Calculated properties

non-crystalline In-Zn oxide of metal composition In:Zn = 1:5, In atom (with a share of the trapped electrons; neighbours O at 2.12, 2.15 and 2.20 Å; nearest metal Zn at 2.73 Å; 4.56 Å from the defect) at interstitial H (charge -1; as a hydroxyl; nearest metals Zn at 2.4 Å, Zn at 2.6 Å, Zn at 2.7 Å, Zn at 2.9 Å and Zn at 3.0 Å) / LAK on r2SCAN geometries (remark: such values missed their lab check, which had only other elements; a learned potential made the glass; it may ionize in a larger cell; metals trap two of the electrons, and in HSE06 such forms are almost never as stable as charge +1) / C_Q(¹¹⁵In): -247 MHz / electric-field-gradient (EFG) asymmetry η: 0.58
GaN (gallium nitride), pair made of a Mn-on-Ga substitution and a F-on-N substitution, charge -1, spin 5/2, about C1 symmetry, nucleus: Ga with 3 N at 1.96 to 2.03 Å and 1 F at 2.13 Å, 3.17 Å from the atom with the most spin / PBEsol on HSE06 geometries / e²qQ/h for ⁶⁹Ga: 23.3 MHz / N↑ − N↓ in the atom's Voronoi cell: 0.038 electrons
non-crystalline In–Ga–Zn oxide with [In]:[Ga]:[Zn] = 1:4:1, O atom (bonded to 1 In, 1 Ga and 1 Zn; 2.80 Å from the defect) at interstitial H (charge -1; as H on metal; nearest metals In at 1.9 Å, In at 2.1 Å, Ga at 2.8 Å, In at 3.0 Å and Ga at 3.0 Å) / HSE06 on r2SCAN geometries (remark: such values missed their lab check; a learned potential made the glass; usually not the lowest form at this charge) / ¹⁷O quadrupolar coupling constant C_Q: 5.09 MHz
aqueous-phase reaction of [Ga(C2H3O2)2(H2O)4]⁺ with C2H3O2⁻ giving [Ga(C2H3O2)3(H2O)3] + H2O, ligand, in any protonation state: acetate / LC-ωPBE-D3(BJ)/SMD//B3LYP-D4 with no outer waters (remark: the same calculation in ωB97M-V/SMD missed its lab check; the method's mean absolute error on like measurements is 10.4 log units) / log10 of the stability constant at 25 °C: 9.4
non-crystalline In-Zn oxide of metal composition In:Zn = 5:1, In atom (bonded to 5 O; to 6 O without the defect; 2.80 Å from the defect) at an O vacancy (charge 0; the missing O was bonded to 3 In; nearest metals In at 1.5 Å, In at 1.9 Å, In at 2.7 Å, In at 2.8 Å and Zn at 2.9 Å) / LAK on r2SCAN geometries (remark: such values missed their lab check, which had only other elements; a learned potential made the glass) / C_Q(¹¹⁵In): -219 MHz
hydrogenated amorphous silicon, with 10% H (modelled as H12Si108), reaction Si-H + H2S → Si-SH + H2 of one molecule with one Si-H bond, at one 1.5 Å bond picked for a low product, with the attacked Si bonded to 1 H and 3 Si, and the leaving H to 1 Si, at the transition state / r2SCAN+rVV10 (remark: a learned potential made the glass) / imaginary frequency (rest of the glass fixed): 1011 cm⁻¹ / Si(attacked)–H(leaving) distance: 1.67 Å / distance of the molecule's sulfur atom from the attacked silicon atom: 2.59 Å / distance d(S–H) between the molecule's S and the H being transferred: 1.53 Å / distance between the leaving H and the transferred H: 1.12 Å
CdSe (cadmium selenide) (P63mc, hexagonal), Br substituting for Se at the I2 intrinsic stacking fault on (0001), defect charge of +1 / r2SCAN (VASP) (remark: not checked against measurements; uncertain by about 0.01 eV from the potential step across the fault) / dopant segregation energy at the site closest to the fault plane, taken from the side of the polar fault with the lower dopant energy, negative values meaning segregation is favored: 0.025 eV / minimum segregation energy over sites near the planar fault, for the side of the polar fault on which the defect has the lower energy, negative if bound to the fault: 0.003 eV
OH⁻-mediated Si–O bond breaking with N(CH3)4⁺ participation in the SiO2 model compound Si(OSiH3)(OH)F-OSiH3 in water, associative reaction path, 1 M etchant as a preformed complex, 3 added explicit waters / ωB97M-V/SMD//B3LYP-D4 (remark: this method missed its lab check) / Gibbs free energy of activation ΔG‡ at 25 °C for the greatest climb from the reactants or any previously reached minimum: 58.9 kJ mol⁻¹ / common logarithm of the transition-state theory (TST) rate per bond per second with 1 molar pre-associated etchant at 25 °C: 2.5
α-cristobalite SiO2(101) with 4.9 Q³ silanols/nm², O atom (in a molecule with no bond to the surface; bonded to B and C; accepting an H bond from O; one of 3 alike) of intact adsorbed B(OEt)3, adsorbed at an areal density of 0.61/nm² / r2SCAN on r2SCAN+rVV10 geometries / ground-state Bader charge of O: -1.37 e / Bader charge on core-ionised O, counting the hole's positive charge: -0.78 e / Bader electrons gained by the adsorbate upon core-hole creation (overestimates the charge transfer): 0.08 / full span of initial-state O 1s XPS shifts within the set of like atoms (highest − lowest): 0.24 eV
amorphous In-Ga-Zn oxide (In:Ga:Zn = 1:3:2), In atom (bonded to 5 O; 3.44 Å from the defect) at an O vacancy (charge +2; the missing O was bonded to 1 In and 2 Ga; nearest metals Ga at 2.4 Å, In at 2.5 Å, Ga at 2.5 Å, Zn at 2.9 Å and Zn at 3.3 Å) / HSE06 on r2SCAN geometries (remark: such values missed their lab check, which had only other elements; a learned potential made the glass) / C_Q(¹¹⁵In): -203 MHz
monoclinic HfO2, pair made of a Ta-on-Hf substitution and a Sn-on-Hf substitution, total magnetic moment 1 μB for q = 0 and 0 μB for q = -1 / HISS (remark: one charge is never the lowest (negative U); the host also self-traps holes; such values missed their lab check) / PL band width W(0 K) for hole capture by the -1 state: 0.61 eV
a single Na adatom on Al(111) / r2SCAN+rVV10 (remark: this method missed its lab check on barriers) / Ed (hopping, easiest direction): 0.011 eV
hydroxylated α-Al2O3(0001), with 15.3 bridging OH per nm², ordered monolayer of the aminosilane C15H36N2Si (O-H* + R-SiMe2(NMe2) → O-SiMe2R* + HNMe2, R = 11-aminoundecyl) / rev-vdW-DF2 (remark: not checked against measurements; a small difference, which magnifies errors) / reaction energy per additional molecule as coverage goes from 2.04 to 2.56 nm⁻² (negative if favourable): -0.7 eV / reaction energy per additional molecule as coverage goes from 2.56 to 3.41 nm⁻² (negative if favourable): 2.3 eV
Re (P63/mmc, hexagonal), F hopping between interstitial positions, direction of maximum diffusivity [001], in F2 at 1 bar, extrapolated from infinite dilution, compound phases not considered / r2SCAN + harmonic transition-state theory (remark: not checked against measurements; reaching this path from the most stable site may cost more) / log₁₀ of the permeability Φ (atoms m⁻¹ s⁻¹) at 100 °C: -19.4 / log₁₀ of the permeability Φ (atoms m⁻¹ s⁻¹) at 400 °C: -2.9 / log₁₀ of the permeability Φ (atoms m⁻¹ s⁻¹) at 800 °C: 4.8
amorphous In-Ga-Zn oxide (In:Ga:Zn = 4:1:1), O atom (bonded to 3 In; 3.53 Å from the defect) at an O vacancy holding one H (charge -1; as H on metal; the missing O was bonded to 2 In, 1 Ga and 1 Zn; nearest metals In at 1.7 Å, Ga at 1.8 Å, Zn at 2.3 Å, In at 2.5 Å and Zn at 3.8 Å) / r2SCAN (remark: not checked against measurements; a learned potential made the glass; metals trap two of the electrons, and in HSE06 such forms are almost never as stable as charge +1; without the cell's charged background, about 0.2 eV higher per unit of positive charge; with the core hole its sign may differ) / ΔEB(O 1s, initial state) with respect to the pristine-film O average: -0.22 eV / initial-state oxygen 1s core-electron binding energy minus that of the same atom without the defect: -0.08 eV
aqueous reaction S(O)2(OH)(OOH) + H16OSi10 (SMILES O[Si]12[SiH2][SiH]3[SiH2][SiH]([SiH2][SiH]([SiH2]3)[SiH2]1)[SiH2]2) → H2SO4 + H16O2Si10 (SMILES O[Si]12O[SiH2][SiH]3[SiH2][SiH]([SiH2][SiH]([SiH2]3)[SiH2]1)[SiH2]2), 1 M undissociated species in pure water, implicit solvent only / r2SCAN-D4/SMD//B3LYP-D4 (remark: checked against only a few measurements) / ΔG_rxn at 25 °C: -502.3 kJ mol⁻¹